Simulation summary

crystal & system & theory & remark & result \\
\hline
the reaction RuCp2* → Ru(cyclo[CCHCHCHCH])(Cp)* + H* on Ru(0001) precovered with 1.3 (Cp) per nm² & 1.59 nm² cell & rev-vdW-DF2 & - & d(C–H) at the transition state for the bond being cleaved 1.47 Å; imaginary frequency of the transition state (magnitude, rigid slab) 731 cm^-1; Bader charge on the adsorbate in the transition state (net) -0.20 e; zero-point energy correction to the forward activation energy -0.20 eV \\
CH$_3$CH(CH$_2$)NC(CH$_2$)NC(CH$_3$)CH$_3$ adsorbed on the Ni/Si termination of NiSi(111) & - & optB88-vdW//rev-vdW-DF2 & the same calculation in rev-vdW-DF2 missed its lab check; the surface itself rearranges & reaction energy to form it from the gases CH$_4$, NH$_3$ and H$_2$ 5.55 eV \\